Formula & Symmetry & Case & Theory & Result & observed \\
\hline
trigonal Mo$_2$Se$_3$Te & P3m1, no. 156 & +2.4% uniaxial deformation along [11$\bar{2}$0] & PBE+D3(BJ) & lattice parameter along the a axis 3.339 Å; c-axis lattice parameter 12.91 Å; density 7.310 g/cm3; ⟨d$_{NN}$⟩ 2.557 Å; shortest bond length from Mo to its first coordination sphere 2.523 Å; longest center-to-vertex distance in the Mo coordination polyhedron 2.712 Å & - \\
alpha-gallium(III) oxide & - & +0.75% uniaxial deformation along [1$\bar{1}$00] & DFT-PBEsol & lattice parameter along the a axis 5.031 Å; c-axis lattice parameter 13.44 Å; density 6.376 g/cm3; ⟨d$_{NN}$⟩ 1.930 Å; shortest bond length from O to its first coordination sphere 1.928 Å; longest center-to-vertex distance in the O coordination polyhedron 2.093 Å & unstrained Ga2O3 (α (corundum type), R-3c): a = 4.979, c = 13.429 Å (297 K, X-ray diffraction); unstrained Ga2O3 (α, R-3c): density 6480 kg/m³ \\